bare Ge(100) slab with p(2×2) dimer buckling, surface Ge atom (bonded to 3 Ge, and to O of the adsorbate; 0.5 Å below the adsorbate-free surface's top heavy atom) beside the adsorbed product of the step MoO2Cl2 → MoO2Cl* + Cl*, at a coverage of 0.78/nm² by r2SCAN on r2SCAN+rVV10 geometries (remark: the product may have lower forms) → Q_Bader of Ge (ground state) 0.48 e, Q_Bader of Ge (final state, incl. core-hole charge) 0.30 e